We ran r2SCAN+rVV10 on monolayer LaOCl stacked on monolayer SnS and found that its binding energy is 12.8 meV/Å², its spacing is 3.36 Å and its interface dipole is -0.130 eV. We ran DFT-r2SCAN on the Mo3Ru/a-HfO2 interface (remark: a learned potential made the glass) and found that its work function of the parted electrode is 4.10 eV and its unrelaxed work of separation is 2.63 J/m². When an amorphous SiO2/HfO2 gate stack with 50% Gd–50% La oxide dipole layer is calculated with DFT-r2SCAN (remark: a learned potential made the glass), the threshold shift is -0.617 V, the added thickness is 2.79 Å and the energy per cation from its crystalline oxide is -0.343 eV. When an AlInP2 (001) [zincblende (100)]/Ca3Ti2O7 (100) junction is calculated with r2SCAN+rVV10, the work of separation is 1.16 J/m², the shortest distance across is 2.16 Å and the interface dipole is 1.95 eV.